## ZrTiRh6 intermetallic in P6_3/mmc
DFT-r2SCAN results
resistivity–mean free path product along the worst axis: 9.93 ×10⁻¹⁶ Ω m²